First-principles data

- Be4Si3GeP2Sb2As4 [P1, no. 1]: B1WC computed Eg 0.80 eV
- Y5Sn3(101) slab [I4/mcm, no. 140], 10.8 Å film: HSE06 work function φ 3.39 eV